Simulation summary

compound, symmetry, system, method, remark, result, experiment
Rb2Te(110) on top of HfS3(001), -, -, r2SCAN+rVV10 with HSE06 band edges, -, valence offset (film less substrate) 1.28 eV; conduction offset (film less substrate) 1.86 eV, -
rhombohedral MoS2(0001) on top of cubic CdS(111)A, -, -, r2SCAN+rVV10 with HSE06 band edges, -, valence offset (film less substrate) 0.07 eV; conduction offset (film less substrate) -0.63 eV, -
CuZn(110) on CaWO4(001) (scheelite structure), -, -, r2SCAN+rVV10, this method failed a lab check: a work of adhesion's change between two substrates, work of separation 0.43 J/m²; work of adhesion (at most twice the metal's surface energy) 0.43 J/m²; contact angle 137 degrees, -
VSe2 contact to 1L SnSe, -, -, r2SCAN+rVV10, -, unrelaxed work of separation 0.370 J/m²; spacing 3.232 Å; work function of the contact 5.225 eV; change of vacuum level on adding the sheet -0.491 eV, -
TaCr2/Si(001) stack, -, -, r2SCAN with HSE06 band edges, this method failed its lab check, electron barrier 0.53 eV; hole barrier 0.59 eV, -
BaB2Se6(001) contacted by TaB(001), -, -, r2SCAN+rVV10 with HSE06 band edges, this method failed a lab check: a barrier's change between two metals on one substrate, electron barrier 0.97 eV; hole barrier 1.62 eV, -
TaB2/ZnS(001) stack, -, -, r²SCAN, -, interface energy 0.86 J/m², -
CoAl(110)/molybdenum disilicide-structured WSi2(001) stack, -, -, r2SCAN+rVV10, -, work of separation 3.76 J/m²; work of adhesion (at most twice the metal's surface energy) 3.76 J/m²; contact angle 66 degrees; spacing 1.84 Å, -
P6/mmm YSi2(10-11) on Pnma SrTa2O6(100), -, -, r2SCAN+rVV10 with HSE06 band edges, this method failed a lab check: a barrier's change between two metals on one substrate, electron barrier 0.49 eV; hole barrier 4.31 eV, -
HfN on O-terminated diamond(110), -, -, r²SCAN, -, interface energy -1.81 J/m², -
"I-42d AgGaTe2(103) on I-42d CuAlTe2(103), fit 2", -, -, r2SCAN+rVV10 with dielectric-dependent hybrid r2SCAN band edges, not checked against measurements, valence offset (film less substrate) 0.07 eV; conduction offset (film less substrate) -1.01 eV, -
MgTa2O6(100) covered by InI(010), -, -, r2SCAN+rVV10, -, work of separation 0.26 J/m²; shortest distance across 2.85 Å; interface dipole -0.07 eV, -
Cr(110)/FeSi-structured CoSi(001) stack, -, -, r2SCAN+rVV10, -, spacing 1.91 Å, -
RuAl(110) on Al-ended Ti2AlN(0001) (211 MAX structure), -, -, r2SCAN+rVV10, this method failed its lab check, work of separation 4.02 J/m²; work of adhesion (at most twice the metal's surface energy) 4.02 J/m²; contact angle 61 degrees, -
BN, "F-43m, cubic", -, r²SCAN, a coarse k-mesh leaves it low, electronic permittivity 4.5, electronic permittivity = 4.5 (zincblende)
crystalline MoW/a-HfO2, -, -, r²SCAN, a learned potential made the glass; this method failed its lab check, effective work function 3.986 eV, -
KNbO3/Na0.5K0.5TaO3 (substrate: BaHf0.25Ti0.75O3(001)), -, -, a dielectric-dependent hybrid + SOC, -, hole barrier from the first layer into the second 0.182 eV; calculated first layer's gap 2.815 eV; calculated second layer's gap 3.750 eV, -
Y_Ni at the NiSi(101)/Si(111) interface, -, 1.95·10¹⁴ at./cm², HSE06, another sort of site lies lower; a lone dopant may differ; an idealized interface; the same calculation in r2SCAN failed its lab check, electron barrier 0.27 eV; hole barrier 0.89 eV, -
NdAlO3(10-14) on top of KHgF3(110), -, -, r2SCAN+rVV10 with HSE06 band edges, 4f levels left out, valence offset (film less substrate) 0.75 eV; conduction offset (film less substrate) 4.26 eV, -
Al3Sc(111) on PdCoO2(01−12) (delafossite structure), -, -, r2SCAN+rVV10, this method failed its lab check, work of separation 3.05 J/m²; work of adhesion (at most twice the metal's surface energy) 3.00 J/m²; contact angle 0 degrees, -
PtTeSe on SiH, -, -, HSE06 with r2SCAN's spin-orbit shift, -, calculated lower sheet's gap 2.907 eV; calculated upper sheet's gap 1.131 eV, -
ScIr/c-BN(110) stack, -, -, r²SCAN, -, interface energy 2.68 J/m², -
crystalline Pt3W on amorphous HfO2, -, -, r²SCAN, a learned potential made the glass; this method failed its lab check, effective work function 4.770 eV, -
β-Ga2O3/β-Ga1.75Al0.25O3 (substrate: β-Al1.5In0.5O3(−201)), -, -, a dielectric-dependent hybrid + SOC, -, electron barrier from the first layer into the second 0.170 eV; calculated first layer's gap 5.026 eV; calculated second layer's gap 5.207 eV, -